Computed values

* H_i near the interface of nitrided SiO2 with polar-face 4H-SiC, 1.0 Å into the 4H-SiC from interface 1, the Si face, (0001), of 4H-SiC against nitrided SiO2, bonded to 1 C + 1 Si at charge +1, bonded to 2 Si at charge -1, Fermi level at the VBM of 4H-SiC, against H2 molecules: HISS (remark: one site in one model; its depth differs with its charge; not checked against measurements) formation energy (charge -1) 4.55 eV
* IGZO (InGaZnO4) [P2/m, monoclinic], Mn dopant on a Ga site (Mn_Ga), Ga and Zn ordered in rows, charge +2, spin 1, about Cs symmetry, nucleus: Mn with 5 O at 1.67 to 2.09 Å, part of the defect and with the most spin: DD-PBE0 on HSE06 geometries net spin on the atom (in its Voronoi cell) 2.037 electrons
* clean Ru(0001), reaction AlMe3 → AlMe2* + Me* (AlMe3 = trimethylaluminium) at a full inhibitor layer of butanethiol (bound by BuSH → C4H9S* + ½ H2; 5.7 per nm²), less one molecule per cell,, 1.57 nm² supercell: r2SCAN+rVV10 (remark: not checked against measurements; the top may be a constrained point on the way into the layer) transition-state energy (relative to the separated reactants) -0.34 eV
* bixbyite indium oxide [Ia-3, cubic], Au dopant on an In site (Au_In), charge 0, on the In site with 6 O at 2.13 to 2.23 Å, atom: O with 3 In at 2.05 to 2.11 Å and 1 Au at 2.63 Å, 2.6 Å from the defect: DFT (r2SCAN) Bader charge of O (ground state) -1.25 e, change in the Bader charge of O (from the perfect crystal) 0.04 e
* Cu [Fm-3m], B-N pair (interstitial B and interstitial N), 108-site supercell, 1.37 Å apart, sharing 3 host neighbours, B beside 6 Cu, N beside 4 Cu: PBEsol on rescaled r2SCAN geometries (remark: not checked against measurements; the lone B has another site of nearly the same energy) binding energy (positive if they attract) 0.271 eV
* CoAl growth by thermal ALD on mixed Al/Co-terminated CoAl(110) with the pulse sequence Co(C5H5)(CO)2–AlCl3–H2, doses: 10 Pa for 2 s then 100 Pa for 10 s then 100 Pa for 10 s, with 5 s purges: a mean-field microkinetic model on optB88-vdW//rev-vdW-DF2 (worse than guessing on published processes) (remark: this model missed its lab check; the model has no sink for the precursor's carbon, so any that stays limits growth; self-limited growth, off the film's composition, with solid C favoured) net Al growth per cycle (400 °C) 0.082 atoms/nm², net Co growth per cycle (400 °C) 1.2 atoms/nm²
* amorphous Al2O3 surface bearing 7.2 OH groups per nm², reaction [C8H17S]* + MoCl5 → Cl* + [C8H17S]MoCl4 at a full inhibitor layer of 1-octanethiol (bound by OctSH + OH* → C8H17S* + H2O; 4.5 per nm²), less one molecule per cell,, 1.11 nm² supercell, gas pressure 10 Pa: transition-state theory on HSE06-D3(BJ)//r2SCAN+rVV10 (remark: not checked against measurements; from a constrained structure, not a true saddle; in the adsorbed product the ligand only bridges to the surface; one patch of a glass that a learned potential made; the slab has a lower form; the true top may be higher; with estimated vibrations) log10 of the net rate per site in s⁻¹, ignoring competing reactions (250 °C) 4.1, log10 of the net rate per site in s⁻¹, ignoring competing reactions (400 °C) 3.8, log10 of the net rate per site in s⁻¹, ignoring competing reactions (550 °C) 3.0
* CuAu-I ordered InGaAs2 [P-4m2], vacancy of Ga, net spin 1 μB at charge -2 and 0 μB at charge -3: DD-r2SCAN (remark: such values missed their lab check) relaxation energy (charge -2, from the geometry of charge -3) 0.11 eV, Huang Rhys factor (charge -2, from the geometry of charge -3) 12, effective phonon energy (charge -2, along the -2/-3 configuration coordinate) 8 meV, relaxation energy (charge -3, from the geometry of charge -2) 0.25 eV, Huang Rhys factor (charge -3, from the geometry of charge -2) 21, effective phonon energy (charge -3, along the -2/-3 configuration coordinate) 11 meV